Simulation summary

When initially bare Ag(111), after adsorbing 20.8 H per nm² (0.86 nm² cell) is calculated with r²SCAN+rVV10 (remark: a rebuilt layer, which a real surface needn't reach; from a provisional projection), the mean ICOHP in the starting surface of the silver–silver back bonds that remain intact, surface Ag subsequently bonded to 3 added H is -0.63 eV and the bond-averaged ICOHP for intact back bonds from surface Ag with 3 added H to neighboring Ag, after modification is -0.48 eV.